ScGaO3 [C2/c], (001) surface, ending in 3 O over Ga by r²SCAN -> surface energy γ 1.46 J m-2
(103)-oriented Y₄In₂O surface [I4/mmm], half a layer of Y termination above In by r²SCAN -> surface energy γ 1.19 J m-2
SrCa2Zn4 [Immm], (001) surface, ending in Ca over Zn by r²SCAN -> surface energy γ 0.52 J m-2
CdS [P63mc], (21-30) surface, ending in CdS over CdS by r2SCAN+rVV10 -> surface energy γ 0.68 J m-2
Al2TeO6 [P42/mnm], (101) surface, ending in O over Al, O, O and Te by r²SCAN -> surface energy γ 1.52 J m-2
(10-10)-oriented EuIn₂P₂ surface [P6₃/mmc], In (out of InP) termination above P (out of InP) and Eu by r2SCAN+rVV10 -> surface energy γ 0.84 J m-2
vanadium(IV) oxide(B), (010)-oriented surface, VO₂ termination above VO₂ by r²SCAN -> surface energy γ 0.83 J m-2
potassium chlorate(V) (KClO₃) [Pnma], (011)-oriented surface, O termination above K by r²SCAN -> surface energy γ 0.14 J m-2
Cu4Ge [I4/m], (121) surface, ending in Cu4Ge over Cu4Ge by r²SCAN -> surface energy γ 1.16 J m-2
(210)-oriented cubic perovskite barium metastannate surface, half a layer of BaO termination above SnO₂ by r²SCAN -> surface energy γ 1.42 J m-2
(01-18)-oriented MgHf₂Rh₄Zn surface [R-3m], MgHf₂Rh₄Zn termination above MgHf₂Rh₄Zn by r²SCAN -> surface energy γ 2.01 J m-2
(100)-oriented EuCuOSe surface [P4/nmm], EuCuOSe termination above EuCuOSe by r²SCAN -> surface energy γ 0.76 J m-2
(010)-oriented C₈H₁₂MnN₁₀O₂ surface [Cc], H termination above H, H, H, 2 C, NH, N (out of ON₂), C, C, H, N, ON (out of ON₂), N, Mn and H by r2SCAN+rVV10 -> surface energy γ 0.39 J m-2
V [Pmma], (110) surface, ending in half a plane of V over V by r²SCAN -> surface energy γ 2.84 J m-2 [experiment: V (bcc, Im-3m): mean surface energy = 2.5 J/m²]
(31-2)-oriented ZnNi₄O₅ surface [C2/m], ZnNi₄O₅ termination above ZnNi₄O₅ by r2SCAN+U -> surface energy γ 1.07 J m-2
(010)-oriented double perovskite Ca₂FeReO₆ surface, half a layer of O termination above half a layer of O, Ca, O, FeRe, O, Ca, 2 O, 2 O and Ca by r²SCAN -> surface energy γ 1.02 J m-2
(021)-oriented Ba₃O surface [Cmme], Ba termination above Ba and Ba by r2SCAN+rVV10 -> surface energy γ 0.31 J m-2
MnGaSe3 [Pnma], (102) surface, ending in Se over Se by r²SCAN -> surface energy γ 0.22 J m-2
Nb2RuPdSn2 [I-42d], (101) surface, ending in half a plane of NbSn over Pd by r²SCAN -> surface energy γ 1.85 J m-2
wurtzite ZnSe [P63mc], (10-10) surface, ending in ZnSe over ZnSe by r²SCAN -> surface energy γ 0.38 J m-2 [experiment: ZnSe (F-43m): surface energy = 0.6 J/m² ((110) face, fracture energy, fracture experiments)]
(010)-oriented Mg₈Ir₂Au surface [C2/m], Mg₈Ir₂Au termination above Mg₈Ir₂Au by r²SCAN -> surface energy γ 1.12 J m-2
(110)-oriented Cs₂GeSe₄ surface [C2/m], Cs termination above Se by r2SCAN+rVV10 -> surface energy γ 0.23 J m-2
(1-11)-oriented CuRuF₆ surface [P-1], half a layer of F termination above 2 F and CuRu by r²SCAN -> surface energy γ 0.33 J m-2
ErIrGa [Pnma], (100) surface, ending in Er over Ga by r²SCAN -> surface energy γ 1.49 J m-2